Task: estimate the r²SCAN+rVV10 result for the etch step (*Ge)2(*SiH)SiH + H(g) → (*Ge)2SiH2 + *SiH• (H• breaking the Si-Si dimer bond; Ge in place of two of the site's Si neighbours) on Si(100)(2×1)-H, one H atop each dimer atom (1.18 nm² cell) (remark: this method missed its lab check on barriers; no saddle was found; semilocal DFT tends to lower or remove radicals' barriers).
Answer: E_TS − E_IS 0.00 eV

Task: estimate the HSE06-D3(BJ)//r²SCAN+rVV10 result for the etch step (*O)3HfF + HF(g) → (*O)2HfF2···*OH (HF adding across the Hf-O back bond; Hf in place of the reacting Si atom) on hydroxylated (101) face of α-cristobalite (SiO₂) bearing 4.9 Q³ silanols per nm² (1.63 nm² cell) (remark: r2SCAN+rVV10 missed its lab check on barriers; a lower path may exist).
Answer: forward barrier from the adsorbed state 0.37 eV, transition-state energy relative to the separated reactants -0.38 eV and reverse barrier height 0.41 eV